ZrAuCd2 in P4/mmm
functional: HSE
formation enthalpy: -0.19 eV/atom

Ni2CuGa3 in P-3m1
functional: RPA@r2SCAN
formation enthalpy: -0.29 eV/atom

HfTi3Ge2 in I4mm
functional: GGA-PBEsol
formation enthalpy: -0.68 eV/atom

Cu3Ge in Pm-3m
functional: vdW-DF3-opt2
formation enthalpy: 0.02 eV/atom